r2SCAN+rVV10 with independent particles and HSE06's gap run on rhombohedral BiInSe₂I (space group R3m, #160), gap: HSE06, wavelength: 589, thickness: 500 finished: ε∞ (IPA) = 9.14
an independent-particle absorption spectrum (r2SCAN+rVV10, shifted to HSE06's gap) run on Mg2P2Se6 (space group R-3) finished: ε∞ (IPA) = 6.36, Δn(ω→0) in the IPA = 0.343, index of refraction n(λ → ∞) at the independent-particle level = 2.52, Abbe number (νd) = 12.4, polarization anisotropy of the absorption onset = 0.18 eV, calculated offset of the absorption edge above Eg = 0.42 eV
r2SCAN+rVV10 with independent particles and HSE06's gap run on NaSbO2 (space group C2/c) finished: ε∞ (IPA) = 4.33, polarization anisotropy of the absorption onset = 1.04 eV, theoretical maximum solar cell efficiency for a film 500 nm thick = 10.4 %, abs. coeff. (589 nm) = 0.00 per μm
an independent-particle absorption spectrum (r2SCAN, shifted to HSE06's gap) run on cubic LiTiRhSn (space group F4̄3m, #216) finished: ε∞ (IPA) = 17.37, Δn(ω→0) in the IPA = 0.000, index of refraction n(λ → ∞) at the independent-particle level = 4.17, polarization anisotropy of the absorption onset = 0.00 eV, calculated offset of the absorption edge above Eg = 0.46 eV
an independent-particle absorption spectrum (r2SCAN, shifted to HSE06's gap) run on tetragonal Ba₂UO₂I₂F₄ (space group I4/mmm, #139) finished: ε∞ (IPA) = 3.24, Abbe number (νd) = 27.5, polarization anisotropy of the absorption onset = 0.14 eV, calculated offset of the absorption edge above Eg = 0.09 eV
r2SCAN+rVV10 with independent particles and HSE06's gap run on RbCuZnI6 (space group P2) finished: ε∞ (IPA) = 6.51, theoretical maximum solar cell efficiency for a film 500 nm thick = 27.6 %
r2SCAN with independent particles and r2SCAN's gap run on tetragonal PbMoO₄ (space group I4₁/amd, #141), gap: own, wavelength: 589, thickness: 500 finished: ε∞ (IPA) = 4.80
r2SCAN+rVV10 with independent particles and HSE06's gap run on Rb2CdF4 (space group I4/mmm), gap: HSE06, wavelength: 589, thickness: 500 finished: ε∞ (IPA) = 2.16
r2SCAN with independent particles and HSE06's gap run on triclinic Ca₂Hg₃Zn₂F₁₀ (space group P1̄, #2) finished: ε∞ (IPA) = 3.54, polarization anisotropy of the absorption onset = 1.30 eV, theoretical maximum solar cell efficiency for a film 500 nm thick = 1.8 %, abs. coeff. (589 nm) = 0.00 per μm
an independent-particle absorption spectrum (r2SCAN+rVV10, shifted to HSE06's gap) run on Ba4N2IBr (space group R-3m) finished: ε∞ (IPA) = 5.09, Δn(ω→0) in the IPA = 0.007, index of refraction n(λ → ∞) at the independent-particle level = 2.26, polarization anisotropy of the absorption onset = 0.28 eV, calculated offset of the absorption edge above Eg = 0.52 eV
r2SCAN+rVV10 with independent particles and r2SCAN+rVV10's gap run on ilmenite CdSnO₃ (space group R3̄, #148) finished: ε∞ (IPA) = 4.35, polarization anisotropy of the absorption onset = 0.14 eV
r2SCAN+rVV10 with independent particles and HSE06's gap run on NbOClF (space group C2) finished: ε∞ (IPA) = 4.60, theoretical maximum solar cell efficiency for a film 500 nm thick = 11.3 %, abs. coeff. (589 nm) = 2.31 per μm
r2SCAN with independent particles and HSE06's gap run on ThSeS (space group Pnma), gap: HSE06, wavelength: 589, thickness: 500 finished: ε∞ (IPA) = 8.83
r2SCAN+rVV10 with independent particles and HSE06's gap run on rhombohedral PbHg₂Br₃Cl₃ (space group R3, #146), gap: HSE06, wavelength: 589, thickness: 500 finished: ε∞ (IPA) = 4.87
r2SCAN+rVV10 with independent particles and HSE06's gap run on Cs2SeCl6 (space group Fm-3m) finished: ε∞ (IPA) = 4.24, Abbe number (νd) = 10.9, polarization anisotropy of the absorption onset = 0.00 eV, abs. coeff. (589 nm) = 0.00 per μm
r2SCAN with independent particles and r2SCAN's gap run on orthorhombic SrCaSi (space group Pnma, #62) finished: ε∞ (IPA) = 13.03, polarization anisotropy of the absorption onset = 0.75 eV
r2SCAN+rVV10 with independent particles and HSE06's gap run on monoclinic BaAs₂ (space group P2₁/c, #14) finished: ε∞ (IPA) = 10.75, polarization anisotropy of the absorption onset = 0.36 eV, theoretical maximum solar cell efficiency for a film 500 nm thick = 22.5 %, abs. coeff. (589 nm) = 18.92 per μm
an independent-particle absorption spectrum (r2SCAN+rVV10, shifted to HSE06's gap) run on hexagonal Rb₃SeS₂ (space group P6̄2m, #189) finished: ε∞ (IPA) = 3.32, Δn(ω→0) in the IPA = 0.259, index of refraction n(λ → ∞) at the independent-particle level = 1.82, calculated offset of the absorption edge above Eg = 1.44 eV
r2SCAN with independent particles and optB86b-vdW's gap run on GeAs (space group P2/m) finished: ε∞ (IPA) = 13.27, polarization anisotropy of the absorption onset = 0.29 eV
r2SCAN+rVV10 with independent particles and HSE06's gap run on hexagonal K₂ZnPF (space group P6₃/mmc, #194) finished: ε∞ (IPA) = 4.77, polarization anisotropy of the absorption onset = 2.26 eV, theoretical maximum solar cell efficiency for a film 500 nm thick = 18.0 %, abs. coeff. (589 nm) = 0.63 per μm
r2SCAN+rVV10 with independent particles and HSE06's gap run on chalcopyrite CuGaTe2 (space group I-42d) finished: ε∞ (IPA) = 10.16, polarization anisotropy of the absorption onset = 0.03 eV, theoretical maximum solar cell efficiency for a film 500 nm thick = 30.6 %, abs. coeff. (589 nm) = 7.45 per μm; vs expt.: electronic permittivity = 8 (chalcopyrite, from refractive index squared)
r2SCAN with independent particles and G0W0's gap run on rhombohedral LaInO₂ (space group R3̄m, #166) finished: ε∞ (IPA) = 6.59
r2SCAN with independent particles and HSE06's gap run on orthorhombic RbNbS₃ (space group Cmc2₁, #36), gap: HSE06, wavelength: 589, thickness: 500 finished: ε∞ (IPA) = 6.80
r2SCAN with independent particles and HSE06's gap run on trigonal Hg₆TaTe₄F₉ (space group P3m1, #156) finished: ε∞ (IPA) = 5.15, Abbe number (νd) = 6.8, polarization anisotropy of the absorption onset = 0.01 eV, theoretical maximum solar cell efficiency for a film 500 nm thick = 5.2 %, abs. coeff. (589 nm) = 0.00 per μm